| crystal | symmetry | method | result |
|---|---|---|---|
| Cs2Pa2PuTe6 | C2/m | r2SCAN+rVV10 | states at the Fermi level per eV per atom of its element (Pa 6d) 0.27; states at the Fermi level per eV per atom of its element (Pa 5f) 1.24; states at the Fermi level per eV per atom of its element (Pu 6d) 0.15; states at the Fermi level per eV per atom of its element (Pu 5f) 2.36; states at the Fermi level per eV per atom of its element (Te 5s) 0.002; states at the Fermi level per eV per atom of its element (Te 5p) 0.021 |
| monoclinic Nb9WO25 | C2, No. 5 | r2SCAN+U | states at the Fermi level per eV per atom of its element (Nb 4d) 0.53; states at the Fermi level per eV per atom of its element (W 5d) 0.034; states at the Fermi level per eV per atom of its element (O 2p) 0.009 |